## Ta3Mo3Al2C4 in P3m1
PET-MAD-S 1.6 (machine-learned potential) results
atomic volume: 12.9 A^3/atom